According to HSE, BaPd₂S₄ (space group P2₁/m) has a calculated minimum direct band gap of 2.00 eV and a calculated Eg (with SOC) of 1.79 eV.
At the r2SCAN+rVV10 level, ZrTa₂O₇ (space group P1̄) shows a calculated minimum direct band gap of 3.31 eV.
At the HSEsol level, Rb₂PdCr₂Te₄ (space group Fmmm) shows a calculated minimum direct band gap of 1.50 eV, a density of 5.12 g/cm³ and a decomposition energy ΔEd (compound minus competing phases) of 0 meV per atom.
At the r2SCAN+rVV10 level, InGaTe₃ (space group Cm) shows a calculated minimum direct band gap of 0.64 eV.
At the HSE level, Mn2SiO6 (space group P42/mnm) shows a calculated minimum direct band gap of 2.18 eV, a density of 5.00 g/cm³ and a decomposition energy ΔEd (compound minus competing phases) of 68 meV per atom.
According to r²SCAN, SrSb₂Te₄ (space group P2₁/m) (no spin) has a calculated minimum direct band gap of 0.74 eV.
According to r²SCAN, Ga₂WN₄ (space group I4̄2d) has a calculated minimum direct band gap of 2.24 eV.
According to HSE, Sr2Pb2MnFeTaWO12 (space group Cc) has a calculated minimum direct band gap of 2.07 eV.